First-principles data

HSE06 ΔSCF on r2SCAN+rVV10 geometries run on monoclinic HfO2(001) hydroxylated to 7.6 bridged OH groups/nm², N atom (in C8H24N4Ta; bonded to 2 C and Ta; one of 2 alike) of the adsorbed product of the step O-H* + Ta(NMe2)5 → O-Ta(NMe2)4* + HNMe2, at a coverage of 0.95/nm² (remark: its lab check passed, but had no case like this; the product may have lower forms) finished: E_B(N 1s) (adsorbate-free surface E_vac = 0, calibrated to one experimental line) = 402.86 eV
r2SCAN ΔSCF on HSE06 geometries run on 4H-SiC slab with SiO2-covered polar surfaces, added N atom (bonded to 3 C at 1.57 to 1.58 Å; 1.1 Å into the 4H-SiC from the interface at the Si face (0001) of 4H-SiC) at a Si dangling bond (backed by three C) with N in place of the Si (charge 0; 1.1 Å into the 4H-SiC from the interface at the Si face (0001) of 4H-SiC) in a stack (remark: atoms' shifts narrowly missed their lab check; one small model of the interface) finished: N 1s core-electron binding energy (CEBE) from the 4H-SiC VBM, with one-line calibration to experiment = 397.91 eV
PBEsol ΔSCF on r2SCAN+rVV10 geometries run on SiO2(101) (α-cristobalite, single SiOH: 4.9 nm⁻²), N atom (in C8H23N4Ta; bonded to 2 C and Ta) of the adsorbed product of the step O-Ta(NMe2)4* + H → O-Ta(NMe2)3(NMeCH2)* + H2 (earlier: Ta(NMe2)5 binds at O-H and loses NMe2 as HNMe2), at a coverage of 0.61/nm² (remark: its lab check passed, but had no case like this; the product may have lower forms) finished: E_B(N 1s) (adsorbate-free surface E_vac = 0, calibrated to one experimental line) = 404.15 eV
r2SCAN ΔSCF on r2SCAN+rVV10 geometries run on bare Mo(110), N atom (bonded to 2 C and Si) of intact adsorbed SiH2(NMe2)2, coverage 0.89 per nm² (remark: its lab check passed, but had no case like this) finished: E_B(N 1s) (E_F = 0, calibrated to one experimental line) = 398.40 eV
PBEsol ΔSCF on r2SCAN+rVV10 geometries run on clean (100) surface of TiN, surface N atom (bonded to 5 Ti, and to Ta of the adsorbate; 0.1 Å above the adsorbate-free surface's top heavy atom) beside the adsorbed product of the step Ta(NtBu)(NEt2)3 → Ta(NtBu)(NEt2)2* + NEt2*, at a coverage of 0.86/nm² (remark: its lab check passed, but had no case like this; the product may have lower forms) finished: E_B(N 1s) (E_F = 0, calibrated to one experimental line) = 397.94 eV, ΔE_B(N 1s) relative to the substrate line = 0.51 eV
r2SCAN ΔSCF on r2SCAN+rVV10 geometries run on (0001) face of beta-Si3N4 bearing 6.0 NH2 and 6.0 NH species per square nanometre, surface N atom (bonded to 2 H and Si, and to Ni of the adsorbate; donating an H bond to N; level with the adsorbate-free surface's top heavy atom) beside the adsorbed product of the step Ni(CO)4 → Ni(CO)3* + CO, at a coverage of 0.67/nm² (remark: its lab check passed, but had no case like this; the product may have lower forms) finished: E_B(N 1s) (adsorbate-free surface E_vac = 0, calibrated to one experimental line) = 402.45 eV, ΔE_B(N 1s) relative to the substrate line = 2.03 eV, initial-state term of ΔE_B(N 1s) relative to the substrate line = 1.50 eV, core-hole screening contribution to the N 1s BE shift relative to the substrate signal = 0.53 eV
PBEsol ΔSCF on r2SCAN+rVV10 geometries run on hydroxyl-covered hexagonal La2O3(0001) bearing 10.0 OH groups per square nanometer, N atom (in C4H12N2Zr; bonded to 2 C and Zr; one of 2 alike) of the adsorbed product of the step O-H* + O-Zr(NMe2)3* → (O)2Zr(NMe2)2* + HNMe2 (earlier: Zr(NMe2)4 binds at O-H and loses NMe2 as HNMe2), at a coverage of 0.83/nm² (remark: its lab check passed, but had no case like this; one of several forms of this termination; the surface is metastable, as it has a lower form; the product may have lower forms; a little less sure, as it converged slowly) finished: E_B(N 1s) (adsorbate-free surface E_vac = 0, calibrated to one experimental line) = 401.04 eV
r2SCAN ΔSCF on r2SCAN+rVV10 geometries run on uncovered (111) face of In2O3 in its bixbyite form, N atom (bonded to 2 C and Hf, and to In of the surface; one of 2 alike) of intact adsorbed Hf(NEtMe)4, at a coverage of 0.56/nm² (remark: its lab check passed, but had no case like this) finished: E_B(N 1s) (adsorbate-free surface E_vac = 0, calibrated to one experimental line) = 403.48 eV
RPBE ΔSCF on r2SCAN+rVV10 geometries run on bare, distorted (100) surface of cubic TaN, N atom (bonded to H and 2 C, and to Ta of the surface) of intact adsorbed pyrrole, at a coverage of 0.65/nm² (remark: its lab check passed, but had no case like this; the thin slab distorts; the surface is metastable, as it has a lower form; the slab is probably too thin, so it may be 0.4 eV off) finished: E_B(N 1s) (E_F = 0, calibrated to one experimental line) = 400.00 eV, ΔE_B(N 1s) relative to the substrate line = 1.55 eV
PBEsol ΔSCF on r2SCAN geometries run on o-Hf0.5Zr0.5O2 layer with TiN(111) contacts on both sides and a surplus of 5.6 O atoms per nm², added N atom (bonded to 3 Ti at 2.08 to 2.12 Å and 1 Zr at 2.10 Å; 1.3 Å outside the electrode's outer plane that the polarization points away from) at N on O's site (1.3 Å outside the electrode's outer plane that the polarization points away from) in a stack (remark: atoms' shifts narrowly missed their lab check; one small model of the interface; the oxide has a head-to-head domain wall) finished: N 1s core-electron binding energy (CEBE) from the Fermi level, with one-line calibration to experiment = 396.89 eV, N 1s BE shift vs. the mean BE inside the defect-free electrode = -0.35 eV, N 1s core-level shift in the initial-state approximation, relative to the average for atoms inside the electrode in the absence of the defect = -0.39 eV, screening term of ΔBE(N 1s) vs. avg. BE inside the electrode without the defect = 0.04 eV
PBEsol ΔSCF on r2SCAN+rVV10 geometries run on Ge(100)-(2×1) slab with one OH at the same end of every dimer in a row and one H at the opposite end, N atom (in C11H24HfN3; bonded to 2 C and Hf; accepting an H bond from O; one of 2 alike) of reacted HfCp(NMe2)3 (turned into C11H24HfN3 (with H from the slab, on O)), at a coverage of 0.78/nm² (remark: its lab check passed, but had no case like this; other products may be lower) finished: E_B(N 1s) (adsorbate-free surface E_vac = 0, calibrated to one experimental line) = 402.01 eV
r2SCAN ΔSCF run on a-HfO2/a-SiO2 capacitor with TiN(001) top and bottom electrodes and an extra 1.7 O atoms per nm², N atom (bonded to 4 Ti at 2.04 to 2.20 Å and 1 Hf at 2.30 Å; 2.1 Å from the defect's centre; in the electrode's outer plane against the amorphous HfO2) at a Ti vacancy (in the electrode's outer plane against the amorphous HfO2) in a stack (remark: atoms' shifts narrowly missed their lab check; one small model of the interface; the stack has a lower, rebuilt form) finished: N 1s core-electron binding energy (CEBE) from the Fermi level, with one-line calibration to experiment = 396.55 eV, N 1s BE shift vs. the mean BE inside the defect-free electrode = -0.63 eV
r2SCAN ΔSCF on r2SCAN+rVV10 geometries run on bare m-ZrO2(-111) surface, N atom (bonded to 2 C and Si, and to Zr of the surface) of intact adsorbed SiH2(NEt2)2, at a coverage of 0.75/nm² (remark: its lab check passed, but had no case like this) finished: E_B(N 1s) (adsorbate-free surface E_vac = 0, calibrated to one experimental line) = 403.56 eV
PBEsol ΔSCF on r2SCAN+rVV10 geometries run on clean Ta(110) surface, N atom (in H3N2; bonded to H and N, and to 2 Ta of the surface) of the adsorbed product of the step N2H4 → NHNH2* + H* (N2H4 dissociates at a bond to H), at a coverage of 0.81/nm² (remark: the product may have lower forms) finished: E_B(N 1s) (E_F = 0, calibrated to one experimental line) = 399.34 eV
HSE06 ΔSCF on r2SCAN+rVV10 geometries run on Si(100)-(2×1) slab with one NH2 at the same end of every dimer in a row and one H at the opposite end, surface N atom (bonded to H and Si, and to Si of the adsorbate; donating an H bond to N; 0.1 Å below the adsorbate-free surface's top heavy atom) beside the adsorbed product of the step N-H* + SiH2Cl2 → N-SiH2Cl* + HCl, at a coverage of 0.85/nm² (remark: its lab check passed, but had no case like this; the product may have lower forms) finished: E_B(N 1s) (adsorbate-free surface E_vac = 0, calibrated to one experimental line) = 402.07 eV
PBEsol ΔSCF on r2SCAN+rVV10 geometries run on bare zinc-blende ZnS(110), N atom (bonded to 2 C and Si, and to Zn of the surface) of intact adsorbed SiMe3(NMe2), coverage 0.82 per nm² (remark: its lab check passed, but had no case like this) finished: E_B(N 1s) (adsorbate-free surface E_vac = 0, calibrated to one experimental line) = 404.69 eV
PBEsol ΔSCF on r2SCAN geometries run on m-HfO2(010) sandwiched by Pt(111) electrodes, added N atom (bonded to 3 Pt at 2.03 to 2.11 Å and 2 Hf at 2.36 to 2.74 Å; 1.2 Å outside the electrode's outer plane) at interstitial N (1.2 Å outside the electrode's outer plane) in a stack (remark: atoms' shifts narrowly missed their lab check; one small model of the interface; the oxide's binding energies are probably too high) finished: N 1s core-electron binding energy (CEBE) from the Fermi level, with one-line calibration to experiment = 397.72 eV
HSE06 ΔSCF on r2SCAN+rVV10 geometries run on clean (10-10) surface of GaN, surface N atom (bonded to 3 Ga, and to Al of the adsorbate; level with the adsorbate-free surface's top heavy atom; one of 2 alike) beside intact adsorbed AlCl3, at a coverage of 1.01/nm² (remark: its lab check passed, but had no case like this; at best metastable, as a reacted form is lower) finished: E_B(N 1s) (adsorbate-free surface E_vac = 0, calibrated to one experimental line) = 401.82 eV, ΔE_B(N 1s) relative to the substrate line = 0.04 eV
HSE06 ΔSCF on r2SCAN+rVV10 geometries run on TiO2(110) (rutile, clean surface), N atom (in C6H14N; bonded to 2 C, and to Ti of the surface) of the adsorbed product of the step SiH3(NiPr2) → SiH3* + NiPr2*, at a coverage of 0.87/nm² (remark: its lab check passed, but had no case like this; the product may have lower forms) finished: E_B(N 1s) (adsorbate-free surface E_vac = 0, calibrated to one experimental line) = 403.35 eV
r2SCAN ΔSCF on r2SCAN+rVV10 geometries run on clean Rh(111) surface, N atom (bonded to O and Co) of intact adsorbed Co(CO)3(NO), at a coverage of 1.01/nm² (remark: its lab check passed, but had no case like this; at best metastable, as a reacted form is lower) finished: E_B(N 1s) (E_F = 0, calibrated to one experimental line) = 400.39 eV
PBEsol ΔSCF on r2SCAN+rVV10 geometries run on W(110), with half a layer of O in threefold hollows (2×1), N atom (in C6H18HfN3; bonded to 2 C and Hf, and to W of the surface) of the adsorbed product of the step Hf(NMe2)4 → Hf(NMe2)3* + NMe2*, coverage 0.88 per nm² (remark: its lab check passed, but had no case like this; the product may have lower forms) finished: E_B(N 1s) (E_F = 0, calibrated to one experimental line) = 398.50 eV